| Crystal | Space group | System | Theory | Remark | Result |
|---|---|---|---|---|---|
| 4H-SiC | - | nearest-neighbor B_{C}–Be_{Si} pair, 4H polytype, charge 0, spin 1/2, on the hexagonal site of Si and the quasi-cubic site of C, about Cs symmetry, nucleus: Si with 3 C at 1.87 to 1.90 Å and 1 B at 1.96 Å, 1.96 Å from the atom with the most spin, mean of 2 alike | hybrid DFT (HSE06) | this charge is never the stable one; probably depends on the cell's size | site spin magnetisation (Voronoi-cell integration) 0.029 electrons; integrated p spin density inside the atomic PAW sphere 0.018 electrons; d contribution to the site's PAW-sphere spin magnetisation 0.007 electrons |
| HfSiO4 | I4_1/amd | Fe_{Hf} defect, charge 0, spin 3, about C1 symmetry, nucleus: Fe with 6 O at 1.99 to 2.14 Å, part of the defect and with the most spin | hybrid DFT (HSE06) | the ground state is unsure | site spin magnetisation (Voronoi-cell integration) 4.360 electrons; l = 0 projected spin population in the atom's PAW sphere 0.013 electrons; integrated p spin density inside the atomic PAW sphere 0.015 electrons; d contribution to the site's PAW-sphere spin magnetisation 4.286 electrons |
| quartz (SiO2) | P3_221 | nearest-neighbor Al_{Si}–Sn_{Si} pair, charge 0, spin 1/2, about C1 symmetry, nucleus: Sn with 4 O at 1.89 to 1.98 Å, part of the defect, 1.98 Å from the atom with the most spin | hybrid DFT (HSE06) | HSE06, which gave the structure, may spread the hole too far | site spin magnetisation (Voronoi-cell integration) -0.007 electrons; l = 0 projected spin population in the atom's PAW sphere -0.007 electrons; integrated p spin density inside the atomic PAW sphere -0.012 electrons; d contribution to the site's PAW-sphere spin magnetisation 0.006 electrons; atomic f spin population ρf (PAW sphere) 0.004 electrons |
| rutile TiO2 | - | Ru_{Ti} defect, charge +2, spin 1, about C2 symmetry, nucleus: Ru with 6 O at 1.80 to 2.07 Å, part of the defect and with the most spin | PBEsol on HSE06 geometries | - | site spin magnetisation (Voronoi-cell integration) 1.162 electrons |
| monoclinic ZrO2 | P21/c | Sr on Zr's site next to Ta on Zr's site, charge 0, spin 1/2, about C1 symmetry, nucleus: Zr with 7 O at 2.04 to 2.31 Å, 3.91 Å from the atom with the most spin | r2SCAN on HSE06 geometries | this charge is never the stable one | site spin magnetisation (Voronoi-cell integration) 0.006 electrons |
| cubic Y2O3 | - | nearest-neighbor Ca_{Y}–N_{O} pair, charge +2, spin 1, on the Y site with 6 O at a mean 2.28 Å, about C1 symmetry, nucleus: Y with 5 O at 2.16 to 2.31 Å and 1 N at 2.70 Å, 2.7 Å from the atom with the most spin | DD-PBE0 on HSE06 geometries | - | site spin magnetisation (Voronoi-cell integration) 0.012 electrons |
| monoclinic HfO2 | P2_1/c | Ag_{Hf} defect, charge +2, spin 1/2, about C1 symmetry, nucleus: Hf with 7 O at 2.02 to 2.24 Å, 2.15 Å from the atom with the most spin | r2SCAN on HSE06 geometries | - | site spin magnetisation (Voronoi-cell integration) -0.011 electrons |
| zinc-blende GaP | - | Au_{Ga} defect, charge +1, spin 3/2, about Td symmetry, nucleus: P with 3 Ga at 2.36 to 2.37 Å and 1 Au at 2.42 Å, 2.42 Å from the atom with the most spin, mean of 4 alike | hybrid DFT (HSE06) | the ground state is unsure | site spin magnetisation (Voronoi-cell integration) 0.344 electrons; l = 0 projected spin population in the atom's PAW sphere 0.010 electrons; integrated p spin density inside the atomic PAW sphere 0.195 electrons; d contribution to the site's PAW-sphere spin magnetisation 0.004 electrons |
| periclase (MgO) | - | nearest-neighbor Al_{Mg}–Ti_{Mg} pair, charge +1, spin 1, about C2v symmetry, nucleus: Ti with 6 O at 2.14 to 2.17 Å, part of the defect and with the most spin | hybrid DFT (HSE06) | - | site spin magnetisation (Voronoi-cell integration) 1.672 electrons; l = 0 projected spin population in the atom's PAW sphere 0.010 electrons; integrated p spin density inside the atomic PAW sphere 0.011 electrons; d contribution to the site's PAW-sphere spin magnetisation 1.580 electrons |
| ordered Hf0.5Zr0.5O2 | Pc | nearest-neighbor C_{O}–Si_{Hf} pair, polar orthorhombic phase, Hf and Zr in alternate (001) planes, charge -1, spin 1/2, on the O site with 2 Hf and 2 Zr at a mean 2.19 Å, about C1 symmetry, nucleus: Hf with 6 O at 2.04 to 2.36 Å and 1 C at 2.35 Å, 2.35 Å from the atom with the most spin | hybrid DFT (HSE06) | this charge is never the stable one | site spin magnetisation (Voronoi-cell integration) 0.040 electrons; l = 0 projected spin population in the atom's PAW sphere 0.002 electrons; integrated p spin density inside the atomic PAW sphere 0.005 electrons; d contribution to the site's PAW-sphere spin magnetisation 0.024 electrons |
| rutile SnO2 | P4_2/mnm | Ag_{Sn} defect, charge 0, spin 1/2, about C2h symmetry, nucleus: Sn with 6 O at 2.06 to 2.07 Å, 5.73 Å from the atom with the most spin, mean of 4 alike | DD-PBE0 on HSE06 geometries | - | site spin magnetisation (Voronoi-cell integration) 0.000 electrons |
| Si-I | - | nearest-neighbor Se_{Si}–Te_{Si} pair, charge +1, spin 1/2, about C3v symmetry, nucleus: Si with 4 Si at 2.34 to 2.36 Å, 5.79 Å from the atom with the most spin, mean of 3 alike | DD-PBE0 on HSE06 geometries | probably depends on the cell's size; sensitive to the k-mesh | site spin magnetisation (Voronoi-cell integration) 0.005 electrons |
| C | Fd-3m | Rh on C's site, charge 0, spin 1/2, about C3v symmetry, nucleus: C with 4 C at 1.49 to 1.56 Å and 1 Rh at 2.49 Å, 1.49 Å from the atom with the most spin, mean of 3 alike | r2SCAN on HSE06 geometries | - | site spin magnetisation (Voronoi-cell integration) -0.001 electrons |
| wurtzite AlN | - | Tc_{Al} defect, charge +2, spin 1, about C3v symmetry, nucleus: Tc with 4 N at 1.89 to 1.94 Å, part of the defect and with the most spin | r2SCAN on HSE06 geometries | - | site spin magnetisation (Voronoi-cell integration) 1.423 electrons |
| zinc-blende Si0.5Ge0.5 | - | Cr_{Si} defect, an ordered alloy, charge 0, spin 1, about Td symmetry, nucleus: Cr with 4 Ge at 2.48 Å, part of the defect and with the most spin | hybrid DFT (HSE06) | may be spin-contaminated | site spin magnetisation (Voronoi-cell integration) 3.565 electrons; l = 0 projected spin population in the atom's PAW sphere 0.045 electrons; integrated p spin density inside the atomic PAW sphere -0.037 electrons; d contribution to the site's PAW-sphere spin magnetisation 3.395 electrons |
| α-Al2O3 | R-3c | Mo_{i} defect, charge +2, spin 1, about S6 symmetry, nucleus: Mo with 6 O at 2.07 Å and 2 Al at 2.30 Å, part of the defect and with the most spin | hybrid DFT (HSE06) | - | site spin magnetisation (Voronoi-cell integration) 1.540 electrons; l = 0 projected spin population in the atom's PAW sphere 0.005 electrons; integrated p spin density inside the atomic PAW sphere -0.001 electrons; d contribution to the site's PAW-sphere spin magnetisation 1.392 electrons; atomic f spin population ρf (PAW sphere) 0.001 electrons |
| antiferrodistortive TiSrO3 | - | Mn_{Ti} defect, charge -2, spin 5/2, about Ci symmetry, nucleus: Mn with 6 O at 2.08 to 2.09 Å, part of the defect and with the most spin | DD-PBE0 on HSE06 geometries | some of the distortion may be the host's own | site spin magnetisation (Voronoi-cell integration) 4.449 electrons |
| zinc-blende GaAs | - | Ta_{Ga} defect, charge +1, spin 1/2, about D2d symmetry, nucleus: Ga with 4 As at 2.44 to 2.48 Å, 4.05 Å from the atom with the most spin, mean of 8 alike | r2SCAN on HSE06 geometries | - | site spin magnetisation (Voronoi-cell integration) 0.017 electrons |
| diamond-cubic Ge | Fd-3m | N on Ge's site next to Si on Ge's site, at the measured lattice, charge 0, spin 1/2, about Cs symmetry, nucleus: Ge with 4 Ge at 2.45 Å, 4.0 Å from the atom with the most spin, mean of 2 alike | r2SCAN on HSE06 geometries | - | site spin magnetisation (Voronoi-cell integration) 0.036 electrons |